At the SevenNet-l3i5 (machine-learned potential) level, Y2GaVO7 [Cm] (-1.5% uniaxial strain along [010]) shows an energy relative to the unstrained cell of 0.705 meV/atom and a uniaxial stress, positive in tension of -0.998 GPa. According to GGA-PBE, Ga3As2Sb [Imm2] ((100)-plane biaxial strain: -2%) has an energy relative to the unstrained cell of 7.912 meV/atom and a mean in-plane stress, positive in tension of -2.492 GPa. At the CHGNet 0.3.0 (machine-learned potential) level, Hf3Ge2 [P4/mbm] ((110)-plane biaxial strain: -3%) shows an energy relative to the unstrained cell of 14.26 meV/atom and a mean in-plane stress, positive in tension of -4.099 GPa. At the rigid-ion Morse (force field) level, Zn2SiO4 phase II (applied [110]–[001] shear of +4.5%) shows an energy relative to the unstrained cell of 5.257 meV/atom and a shear stress of 3.293 GPa. At the DFT-LDA level, trigonal Se [P3221] (+1% biaxial strain in the (0001) plane) shows an energy relative to the unstrained cell of 0.210 meV/atom and a mean in-plane stress, positive in tension of 0.430 GPa. At the r²SCAN level, HfSiO4 [P-6m2] (+2% (10-10) biaxial strain, out-of-plane dimension fixed) shows an energy relative to the unstrained cell of 13.61 meV/atom and a mean in-plane stress, positive in tension of 4.591 GPa. At the PET-OMAD-S (machine-learned potential) level, InBP2 [R3m] ((0001)-plane biaxial strain: -1.2%) shows an energy relative to the unstrained cell of 2.309 meV/atom and a mean in-plane stress, positive in tension of -1.739 GPa. According to MACE-MPA-0 (machine-learned potential), InCrO3 [Pna21] (+2.4% biaxial strain in the (100) plane) has an energy relative to the unstrained cell of 11.63 meV/atom and a mean in-plane stress, positive in tension of 6.827 GPa.